With PBEsol, we obtain for rhombohedral ordered Cd0.4Zn0.6Te (R3m) (remark: without LO-TO splitting) an ω_max(Γ) of 193 cm⁻¹.

With CHGNet 0.3.0 (machine-learned potential), we obtain for hexagonal LiMg7 (P-6m2) ((0001) biaxial strain, ε = +0.5%) (remark: without LO-TO splitting) an ω_max(Γ) of 220 cm⁻¹.

Calculations on 1T-HfSe2 (P-3m1) with optB88-vdW (remark: without LO-TO splitting) yield an ω_max(Γ) of 212 cm⁻¹.

With PBEsol, we obtain for cubic NaAu2 (Fd-3m) ((001) biaxial strain, ε = -1%) (remark: without LO-TO splitting) an ω_max(Γ) of 227 cm⁻¹.